YPd6Zn [P4/mmm]
functional: r²SCAN
unscreened plasma energy of the conduction electrons: 4.18 eV
smallest principal value of unscreened ħω_p: 4.07 eV
first (lowest) plasmon energy: 9.58 eV
solar absorptance of an opaque sample: 42 %
light transmittance τ_v of a 10 nm layer: 21 %
hyperbolic bandwidth: 0.00 eV

Nb2Mn3Al [P63/mmc]
functional: r²SCAN
ΔE_f: -0.19 eV atom⁻¹

Sc3Mo4 [I4/mmm]
functional: r²SCAN
imaginary part of the interband dielectric function at 3 eV: 21
imaginary part of the interband dielectric function at 5 eV: 12

Si [P2221]
functional: r²SCAN
dE_g/dP: -15.0 meV/GPa
calculated change in band gap per unit volumetric strain: 1.35 eV
calculated derivative of the smallest direct gap with respect to ln V: 1.29 eV
bulk modulus −V(∂P/∂V): 90.0 GPa
experiment: Si (Fd-3m): pressure slope of the gap -14.1 meV/GPa; Si (diamond, Fd-3m): bulk modulus 97.88 GPa

RbTi2Cl7 [P21/m]
functional: r²SCAN+U+rVV10
ΔE_f: -2.01 eV atom⁻¹

Sr(VO)2(AsO4)2 [P212121]
functional: r²SCAN+U
electron DOS mass m_de: 5.0 m_e
conduction-band effective DOS at 300 K: 2.8e+20 cm^-3
energy separation to the next conduction band of the same spin: 0.02 eV
m*_DOS,h: 14 m_e
effective DOS N_v (T = 300 K): 1.3e+21 cm^-3
E(VB) − E(VB−1) in the spin channel of the valence-band maximum: 0.00 eV

BaPd2Ga5 [Immm]
functional: r²SCAN
Ba 5d partial density of states at the Fermi level per eV per Ba atom: 0.27
Pd 4d partial density of states at the Fermi level per eV per Pd atom: 0.17
Ga 4s partial density of states at the Fermi level per eV per Ga atom: 0.050
Ga 4p partial density of states at the Fermi level per eV per Ga atom: 0.27

Pd4Ga [Fdd2]
functional: r²SCAN
optical reflectivity R at 450 nm: 58 %
optical reflectivity R at 550 nm: 60 %
optical reflectivity R at 633 nm: 62 %
optical reflectivity R at 650 nm: 62 %